Task: estimate the HSE06 on r2SCAN geometries result for the recoil ejection of SiF from the surface of F/Si(100) at a coverage of 5.1 nm⁻² (substrate initially bare with p(2×2) buckled dimers) (kick along the outward normal to the group SiF as a whole, which has 3 Si-Si bonds to the surface and whose Si lies 1.51 Å below the highest atom, 1.18 nm² cell at 0 K) (remark: the same calculation in r2SCAN missed its lab check on differences between elements' cohesive energies).
Answer: unrelaxed binding energy of SiF (cost of removal as a neutral unit, all atoms fixed) 6.23 eV

Task: estimate the HSE06 on r2SCAN geometries result for the recoil ejection of GeHSiF3 from the surface of slab of Si0.5Ge0.5(100)-(2×1) with each dimer atom capped by a single H and HF subsequently added at an areal density of 3.3 nm⁻² (kick along the outward normal to the group GeHSiF3 as a whole, which has 2 Ge-Ge bonds to the surface and whose Ge lies 3.13 Å below the highest atom, 1.22 nm² cell at 0 K) (remark: not checked against measurements).
Answer: unrelaxed binding energy of GeHSiF3 (cost of removal as a neutral unit, all atoms fixed) 4.14 eV

Q: What does RPBE on r2SCAN geometries give for the recoil ejection of Mg from the surface of initially bare MgO(100), then modified (O replaced by 2 Cl: 5.7 per nm²) (kick along the outward normal to the Mg atom, which has 6 Mg-Cl bonds to the surface and lies 1.42 Å below the highest atom, 1.41 nm² cell at 0 K) (remark: not checked against measurements)?
A: The rigid dissociation energy for loss of neutral Mg (no atoms relaxed) is 8.09 eV.

Task: estimate the r2SCAN result for the recoil ejection of N from the surface of initially adsorbate-free Ru(0001) slab with N added at an areal density of 1.3 nm⁻² (kick along the outward normal to the N atom, which has 3 N-Ru bonds to the surface and is outermost, 0.76 nm² cell at 0 K) (remark: this method missed its lab check on differences between elements' cohesive energies).
Answer: rigid dissociation energy for loss of neutral N (no atoms relaxed) 6.24 eV

Task: estimate the r2SCAN+rVV10 on r2SCAN geometries result for the recoil ejection of O from the surface of amorphous Al2O3 bearing F, in a rearranged configuration (kick along the outward normal to the O atom, which has 3 O-Al bonds to the surface and lies 1.41 Å below the highest atom, 1.11 nm² cell at 0 K) (remark: not checked against measurements; a learned potential made the glass).
Answer: rigid dissociation energy for loss of neutral O (no atoms relaxed) 10.06 eV

Task: estimate the HSE06 on r2SCAN geometries result for the recoil ejection of SiCl(OH) from the surface of reconstructed OH-terminated amorphous SiO2 surface with 1.4 HCl/nm² added (kick along the outward normal to the group SiCl(OH) as a whole, which has 2 Si-O bonds to the surface and whose Si lies 2.65 Å below the highest atom, 1.45 nm² cell at 0 K) (remark: not checked against measurements; a learned potential made the glass).
Answer: unrelaxed binding energy of SiCl(OH) (cost of removal as a neutral unit, all atoms fixed) 10.89 eV

Task: estimate the RPBE on r2SCAN geometries result for the recoil ejection of S from the surface of initially adsorbate-free Mo(110) slab with S added at an areal density of 10.7 nm⁻² (kick along the outward normal to the S atom, which has 3 S-Mo bonds to the surface and is outermost, 0.84 nm² cell at 0 K) (remark: the same calculation in r2SCAN missed its lab check on differences between elements' cohesive energies).
Answer: rigid dissociation energy for loss of neutral S (no atoms relaxed) 4.65 eV

Q: What does r2SCAN+rVV10 on r2SCAN geometries give for the recoil ejection of O from the surface of clean (-111) surface of monoclinic HfO2 (kick 50° from the outward normal at a random open azimuth to the O atom, which has 2 O-Hf bonds to the surface and is outermost, 1.31 nm² cell at 0 K) (remark: not checked against measurements)?
A: The rigid dissociation energy for loss of neutral O (no atoms relaxed) is 9.91 eV.